First-principles data

r²SCAN gives AlTlLi2S4 (I-42m) an electronic permittivity by r2SCAN of 5.10. r²SCAN gives AgLiBr2 (R-3m) an electronic permittivity by r2SCAN of 4.04. r²SCAN gives CaC4O4 (C2/m) an electronic permittivity by r2SCAN of 2.95. r²SCAN predicts that MgTeO4 (Cmmm) has an electronic permittivity by r2SCAN of 3.63. Measurements on LiI (phase not stated) find an electronic permittivity of 3.8 (from n squared). r²SCAN predicts that hexagonal LiI has an electronic permittivity by r2SCAN of 3.07. r²SCAN gives SnK2As2 (Ibam) an electronic permittivity by r2SCAN of 6.06. r²SCAN gives AuKS (Cmcm) an electronic permittivity by r2SCAN of 4.17. r²SCAN predicts that antifluorite Rb2O has an electronic permittivity by r2SCAN of 3.25. r²SCAN predicts that Cs2BrClF2 (Cmmm) has an electronic permittivity by r2SCAN of 2.69. r²SCAN gives BaAsS3 (P21/c) an electronic permittivity by r2SCAN of 4.75. r²SCAN predicts that GaNaK2P2 (Ibam) has an electronic permittivity by r2SCAN of 5.75. r²SCAN gives Th2Ac2O6Te (P4/nmm) an electronic permittivity by r2SCAN of 5.29.